crystal  space group  case  method  remark  result
a-InZnO (In:Zn = 1:2)  -  O atom (bonded to 2 In and 2 Zn; 2.46 Å from the defect) at an O vacancy holding two H (charge 0; as two H on metals; the missing O was bonded to 2 In and 2 Zn; nearest metals In at 2.1 Å, Zn at 2.2 Å, Zn at 2.4 Å, In at 2.8 Å and Zn at 3.0 Å)  r2SCAN meta-GGA  such values missed their lab check; a learned potential made the glass; includes a lasting rearrangement of the glass; the sign means little, as η is near 1  quadrupole coupling C_Q of ¹⁷O 1.14 MHz; field-gradient asymmetry η 0.96
Cu  Fm-3m  zinc atoms randomly occupying copper lattice sites, concentration of 25.0 per 100 host sites  DFT (PBEsol)  -  density 9.00 g/cm³; volume change from the perfect crystal with as many sites (uncertain by 0.5 points or more) 4.8 %